Calculated properties

layered hexagonal (held flat) Al0.67Sc0.33N with Be on 4.17% of the cation sites and O on 4.17% of the anion sites, stress-free, one quasi-random Al30Sc16Be2N46O2 cell | r2SCAN+rVV10 (remark: not checked against measurements) | a: 3.417 angstrom | c: 4.290 angstrom
ZB GaN containing 12.5% magnesium and 12.5% zirconium (cation basis), unstressed, disorder represented by a single Ga36Mg6Zr6N48 quasirandom cell | DFT (PBEsol) (remark: not checked against measurements) | a: 4.583 angstrom